{"compound": "polar Pca2₁ phase of Hf0.5Zr0.5O2 with 3.12 cat.% Sr and compensating vacancies on 1.56% of O sites", "system": "clamped to the polar phase's (111) plane at -2% biaxial strain, in its own lowest orientation, one quasi-random Zr16Hf15SrO63 cell", "method": "r²SCAN", "remark": "not checked against measurements", "shortest edge of the pseudocubic cell [Å]": 5.024, "middle edge of the pseudocubic cell [Å]": 5.070, "longest edge of the pseudocubic cell [Å]": 5.230}
{"compound": "non-polar Pbcn phase of HfO2 with 6.25% of the cations replaced by Sn", "system": "clamped to the polar phase's (001) plane at +2% biaxial strain, in its own lowest orientation, one quasi-random Hf30Sn2O64 cell", "method": "r2SCAN+rVV10", "remark": "not checked against measurements", "shortest edge of the pseudocubic cell [Å]": 5.116, "middle edge of the pseudocubic cell [Å]": 5.340, "longest edge of the pseudocubic cell [Å]": 5.519}
{"compound": "P21/c Hf0.5Zr0.5O2 with 6.25% of the cations replaced by Sr and 12.5% by Nb", "system": "stress-free, one quasi-random Hf13Zr13Nb4Sr2O64 cell", "method": "GGA-PBEsol", "remark": "not checked against measurements", "shortest edge of the pseudocubic cell [Å]": 5.130, "middle edge of the pseudocubic cell [Å]": 5.209, "longest edge of the pseudocubic cell [Å]": 5.283}
{"compound": "(Sc, Cl)-codoped Pbcn Hf0.5Zr0.5O2 with 6.25% of the cations replaced by Sc and 3.12% of the anions by Cl", "system": "stress-free, one quasi-random Hf15Zr15Sc2O62Cl2 cell", "method": "r2SCAN+rVV10", "remark": "not checked against measurements", "shortest edge of the pseudocubic cell [Å]": 4.978, "middle edge of the pseudocubic cell [Å]": 5.226, "longest edge of the pseudocubic cell [Å]": 5.721}
{"compound": "Pbca-Hf0.5Zr0.5O2 (antipolar orthorhombic polymorph)", "system": "clamped to the polar phase's (101) plane at 0% biaxial strain, in its own lowest orientation, one quasi-random Hf16Zr16O64 cell", "method": "r2SCAN+rVV10", "remark": "not checked against measurements", "shortest edge of the pseudocubic cell [Å]": 5.040, "middle edge of the pseudocubic cell [Å]": 5.062, "longest edge of the pseudocubic cell [Å]": 5.233}
{"compound": "magnesium and tungsten co-doped Hf0.5Zr0.5O2, antipolar orthorhombic phase (Pbca), at 6.25% and 6.25% of cation sites, respectively", "system": "stress-free, one quasi-random Hf14Zr14Mg2W2O64 cell", "method": "r²SCAN", "remark": "not checked against measurements", "shortest edge of the pseudocubic cell [Å]": 5.005, "middle edge of the pseudocubic cell [Å]": 5.068, "longest edge of the pseudocubic cell [Å]": 5.227}
{"compound": "non-polar orthorhombic (Pbcn) ZrO2 with Se on 6.25% of the anion sites", "system": "stress-free, Zr32O60Se4 cell", "method": "r²SCAN", "remark": "not checked against measurements", "shortest edge of the pseudocubic cell [Å]": 5.143, "middle edge of the pseudocubic cell [Å]": 5.229, "longest edge of the pseudocubic cell [Å]": 5.761}
{"compound": "Ho-doped orthorhombic Pbcn HfO2 with 6.25% of cation sites doped and charge-compensating O vacancies on 1.56% of O sites", "system": "stress-free, one quasi-random Hf30Ho2O63 cell", "method": "r²SCAN", "remark": "not checked against measurements", "shortest edge of the pseudocubic cell [Å]": 4.943, "middle edge of the pseudocubic cell [Å]": 5.233, "longest edge of the pseudocubic cell [Å]": 5.715}
{"compound": "antipolar Pbca phase of Hf0.5Zr0.5O2 with Al substituted on 12.5% of the cation sites and 3.12% of the O sites vacant for charge compensation", "system": "clamped to the polar phase's (001) plane at -2% biaxial strain, in its own lowest orientation, one quasi-random Hf14Zr14Al4O62 cell", "method": "r2SCAN+rVV10", "remark": "not checked against measurements", "shortest edge of the pseudocubic cell [Å]": 4.897, "middle edge of the pseudocubic cell [Å]": 5.124, "longest edge of the pseudocubic cell [Å]": 5.183}
{"compound": "polar Pca2₁ phase of Hf0.5Zr0.5O2 with 6.25 cat.% Ca and compensating vacancies on 3.12% of O sites", "system": "clamped to the polar phase's (111) plane at -2% biaxial strain, in its own lowest orientation, one quasi-random Hf15Zr15Ca2O62 cell", "method": "GGA-PBEsol", "remark": "not checked against measurements", "shortest edge of the pseudocubic cell [Å]": 5.008, "middle edge of the pseudocubic cell [Å]": 5.073, "longest edge of the pseudocubic cell [Å]": 5.203}
{"compound": "antipolar orthorhombic Pbca ZrO2 with an uncompensated oxygen-vacancy concentration of 3.12% of O sites", "system": "clamped to the polar phase's (001) plane at 0% biaxial strain, in its own lowest orientation, Zr32O62 cell", "method": "r2SCAN+rVV10", "remark": "not checked against measurements", "shortest edge of the pseudocubic cell [Å]": 5.030, "middle edge of the pseudocubic cell [Å]": 5.063, "longest edge of the pseudocubic cell [Å]": 5.269}
{"compound": "vacancy-compensated, anion-doped Pca2₁ ZrO2 with N on 3.12% of anion sites and 1.56% of O sites empty", "system": "clamped to the polar phase's (111) plane at +2% biaxial strain, in its own lowest orientation, Zr32O61N2 cell", "method": "LDA", "remark": "not checked against measurements", "shortest edge of the pseudocubic cell [Å]": 5.065, "middle edge of the pseudocubic cell [Å]": 5.073, "longest edge of the pseudocubic cell [Å]": 5.249}
{"compound": "tetragonal (P42/nmc) phase of ZrO2 doped with Ca on 6.25% of cation sites, with 3.12% of the O sites vacant for charge compensation", "system": "clamped to the polar phase's (111) plane at 0% biaxial strain, in its own lowest orientation, one quasi-random Zr30Ca2O62 cell", "method": "GGA-PBEsol", "remark": "not checked against measurements", "shortest edge of the pseudocubic cell [Å]": 5.107, "middle edge of the pseudocubic cell [Å]": 5.109, "longest edge of the pseudocubic cell [Å]": 5.140}
{"compound": "polar orthorhombic ZrO2 (space group Pca2_1) with 6.25% of the cations replaced by La and 6.25% by Ta", "system": "clamped to the polar phase's (001) plane at +2% biaxial strain, in its own lowest orientation, one quasi-random Zr28La2Ta2O64 cell", "method": "GGA-PBEsol", "remark": "not checked against measurements", "shortest edge of the pseudocubic cell [Å]": 5.021, "middle edge of the pseudocubic cell [Å]": 5.188, "longest edge of the pseudocubic cell [Å]": 5.382}
{"compound": "antipolar Pbca phase of Hf0.5Zr0.5O2 with Er substituted on 6.25% of the cation sites and 1.56% of the O sites vacant for charge compensation", "system": "clamped to the polar phase's (111) plane at -2% biaxial strain, in its own lowest orientation, one quasi-random Hf15Zr15Er2O63 cell", "method": "r²SCAN", "remark": "not checked against measurements", "shortest edge of the pseudocubic cell [Å]": 5.006, "middle edge of the pseudocubic cell [Å]": 5.074, "longest edge of the pseudocubic cell [Å]": 5.224}
{"compound": "tetragonal (P42/nmc) phase of ZrO2 doped with Pr on 18.8% of cation sites, with 4.69% of the O sites vacant for charge compensation", "system": "stress-free, one quasi-random Zr26Pr6O61 cell", "method": "GGA-PBEsol", "remark": "not checked against measurements; the tetragonal cell is distorted, and is tetragonal only on average; nearer to cubic than to tetragonal", "shortest edge of the pseudocubic cell [Å]": 5.170, "middle edge of the pseudocubic cell [Å]": 5.178, "longest edge of the pseudocubic cell [Å]": 5.190}
{"compound": "non-polar Pbcn phase of HfO2 with 6.25% of the cations replaced by Al and 3.12% by Mo", "system": "stress-free, one quasi-random Hf29Al2MoO64 cell", "method": "LDA", "remark": "not checked against measurements", "shortest edge of the pseudocubic cell [Å]": 4.854, "middle edge of the pseudocubic cell [Å]": 5.104, "longest edge of the pseudocubic cell [Å]": 5.589}
{"compound": "HfO2 in the tetragonal P42/nmc phase with 9.38% scandium and 9.38% vanadium substitution on the cation sublattice", "system": "stress-free, one quasi-random Hf26Sc3V3O64 cell", "method": "LDA", "remark": "not checked against measurements; the tetragonal cell is distorted, and is tetragonal only on average", "shortest edge of the pseudocubic cell [Å]": 4.972, "middle edge of the pseudocubic cell [Å]": 5.019, "longest edge of the pseudocubic cell [Å]": 5.118}
{"compound": "antipolar orthorhombic (Pbca) HfO2 with Mg on 6.25% of the cation sites and compensating vacancies on 3.12% of the O sites", "system": "clamped to the polar phase's (001) plane at -2% biaxial strain, in its own lowest orientation, one quasi-random Hf30Mg2O62 cell", "method": "r2SCAN+rVV10", "remark": "not checked against measurements", "shortest edge of the pseudocubic cell [Å]": 4.923, "middle edge of the pseudocubic cell [Å]": 5.100, "longest edge of the pseudocubic cell [Å]": 5.208}
{"compound": "monoclinic (P21/c) Hf0.5Zr0.5O2 with Sc on 6.25% of the cation sites and H on 3.12% of the anion sites", "system": "stress-free, one quasi-random Hf15Zr15Sc2O62H2 cell", "method": "r2SCAN+rVV10", "remark": "not checked against measurements", "shortest edge of the pseudocubic cell [Å]": 5.116, "middle edge of the pseudocubic cell [Å]": 5.189, "longest edge of the pseudocubic cell [Å]": 5.283}
{"compound": "lanthanum and vanadium co-doped ZrO2, antipolar orthorhombic phase (Pbca), at 9.38% and 9.38% of cation sites, respectively", "system": "stress-free, one quasi-random Zr26La3V3O64 cell", "method": "r²SCAN", "remark": "not checked against measurements", "shortest edge of the pseudocubic cell [Å]": 5.087, "middle edge of the pseudocubic cell [Å]": 5.141, "longest edge of the pseudocubic cell [Å]": 5.316}
{"compound": "monoclinic-phase Hf0.5Zr0.5O2 (P21/c) with 1.56% of anion sites occupied by S", "system": "stress-free, one quasi-random Hf16Zr16O63S cell", "method": "LDA", "remark": "not checked against measurements", "shortest edge of the pseudocubic cell [Å]": 5.070, "middle edge of the pseudocubic cell [Å]": 5.196, "longest edge of the pseudocubic cell [Å]": 5.196}
{"compound": "Nd-doped orthorhombic Pbcn HfO2 with 6.25% of cation sites doped and charge-compensating O vacancies on 1.56% of O sites", "system": "clamped to the polar phase's (111) plane at +2% biaxial strain, in its own lowest orientation, one quasi-random Hf30Nd2O63 cell", "method": "r2SCAN+rVV10", "remark": "not checked against measurements", "shortest edge of the pseudocubic cell [Å]": 5.047, "middle edge of the pseudocubic cell [Å]": 5.206, "longest edge of the pseudocubic cell [Å]": 5.500}
{"compound": "polar Pca2₁ phase of HfO2 with 6.25 cat.% Ba and compensating vacancies on 3.12% of O sites", "system": "clamped to the polar phase's (111) plane at +2% biaxial strain, in its own lowest orientation, one quasi-random Hf30Ba2O62 cell", "method": "r2SCAN+rVV10", "remark": "not checked against measurements", "shortest edge of the pseudocubic cell [Å]": 5.060, "middle edge of the pseudocubic cell [Å]": 5.141, "longest edge of the pseudocubic cell [Å]": 5.280}
{"compound": "O-deficient, Tb-doped monoclinic Hf0.5Zr0.5O2 (P21/c), 18.8% of cation sites holding Tb and 4.69% of O sites empty for charge neutrality", "system": "stress-free, one quasi-random Hf13Zr13Tb6O61 cell", "method": "HSE", "remark": "not checked against measurements", "shortest edge of the pseudocubic cell [Å]": 5.215, "middle edge of the pseudocubic cell [Å]": 5.226, "longest edge of the pseudocubic cell [Å]": 5.355}
{"compound": "antipolar Pbca phase of Hf0.5Zr0.5O2 with La substituted on 12.5% of the cation sites and 3.12% of the O sites vacant for charge compensation", "system": "clamped to the polar phase's (001) plane at 0% biaxial strain, in its own lowest orientation, one quasi-random Hf14Zr14La4O62 cell", "method": "r²SCAN", "remark": "not checked against measurements", "shortest edge of the pseudocubic cell [Å]": 5.125, "middle edge of the pseudocubic cell [Å]": 5.164, "longest edge of the pseudocubic cell [Å]": 5.308}
{"compound": "P21/c Hf0.5Zr0.5O2 with 6.25% of the cations replaced by Ga and 6.25% by P", "system": "stress-free, one quasi-random Hf14Zr14Ga2P2O64 cell", "method": "HSE", "remark": "not checked against measurements", "shortest edge of the pseudocubic cell [Å]": 5.092, "middle edge of the pseudocubic cell [Å]": 5.158, "longest edge of the pseudocubic cell [Å]": 5.358}
{"compound": "antipolar orthorhombic (Pbca) HfO2 with Ba on 6.25% of the cation sites and Mo on 6.25% of the cation sites", "system": "stress-free, one quasi-random Hf28Ba2Mo2O64 cell", "method": "GGA-PBEsol", "remark": "not checked against measurements", "shortest edge of the pseudocubic cell [Å]": 5.047, "middle edge of the pseudocubic cell [Å]": 5.098, "longest edge of the pseudocubic cell [Å]": 5.239}
{"compound": "HfO2 in the antipolar Pbca structure with a cation-site Ti doping level of 6.25%", "system": "clamped to the polar phase's (001) plane at 0% biaxial strain, in its own lowest orientation, one quasi-random Hf30Ti2O64 cell", "method": "GGA-PBEsol", "remark": "not checked against measurements", "shortest edge of the pseudocubic cell [Å]": 4.976, "middle edge of the pseudocubic cell [Å]": 4.999, "longest edge of the pseudocubic cell [Å]": 5.219}
{"compound": "antipolar Pbca phase of ZrO2 with Gd substituted on 12.5% of the cation sites and 3.12% of the O sites vacant for charge compensation", "system": "clamped to the polar phase's (111) plane at +2% biaxial strain, in its own lowest orientation, one quasi-random Zr28Gd4O62 cell", "method": "r2SCAN+rVV10", "remark": "not checked against measurements", "shortest edge of the pseudocubic cell [Å]": 5.139, "middle edge of the pseudocubic cell [Å]": 5.198, "longest edge of the pseudocubic cell [Å]": 5.304}
{"compound": "polar Pca2₁ phase of Hf0.5Zr0.5O2 with 3.12 cat.% Ba and compensating vacancies on 1.56% of O sites", "system": "clamped to the polar phase's (001) plane at -1% biaxial strain, in its own lowest orientation, one quasi-random Zr16Hf15BaO63 cell", "method": "GGA-PBEsol", "remark": "not checked against measurements", "shortest edge of the pseudocubic cell [Å]": 4.987, "middle edge of the pseudocubic cell [Å]": 5.118, "longest edge of the pseudocubic cell [Å]": 5.210}
{"compound": "polar Pca2₁ phase of HfO2 with 12.5 cat.% Sc and compensating vacancies on 3.12% of O sites", "system": "clamped to the polar phase's (111) plane at 0% biaxial strain, in its own lowest orientation, one quasi-random Hf28Sc4O62 cell", "method": "r2SCAN+rVV10", "remark": "not checked against measurements", "shortest edge of the pseudocubic cell [Å]": 5.035, "middle edge of the pseudocubic cell [Å]": 5.066, "longest edge of the pseudocubic cell [Å]": 5.198}